Computed values

* amorphous SiO2 surface carrying 4.1 × 10¹⁴ OH/cm², band of the O-H stretch of hydrogen-bonded OH bonded to Si (one mode per cell) at the reacting site before the step O-H* + O-Hf(NEtMe)3* → (O)2Hf(NEtMe)2* + HNEtMe (earlier: Hf(NEtMe)4 binds at O-H and loses NEtMe as HNEtMe), 1.5 nm² cell: r2SCAN+rVV10 (remark: one small patch, and a learned potential made the glass) mean length of the stretching bonds 0.994 Å, Cartesian force constant between the bond's two atoms (along the bond) 34.4 eV/Å², hydrogen-bond length from H to N 1.80 Å
* otherwise H-covered Si(001)-2×1, band of the antisymmetric Ge-H stretch of GeH3 bonded to Ge (4 modes per cell) at the reacting site after the step Ge2H6(g) → GeH3* + GeH3* (at neighbouring atoms of two dimers in one row (bare Ge and bare Ge)), 2.4 nm² cell: r2SCAN+rVV10 (remark: the product may have lower forms) mean length of the stretching bonds 1.529 Å, Cartesian force constant between the bond's two atoms (along the bond) 15.7 eV/Å²
* β-Si3N4(0001) with NH2 and NH coverages of 6.0 and 6.0 nm⁻², band of the N-H stretch of weakly hydrogen-bonded NH2 bonded to Si (one mode per cell) at the reacting site after the step N-HfCl3* + NH3 → N-HfCl2(NH2)* + HCl (earlier: HfCl4 binds at N-H and loses Cl as HCl), 1.5 nm² cell: PBEsol (remark: the product may have lower forms) mean length of the stretching bonds 1.039 Å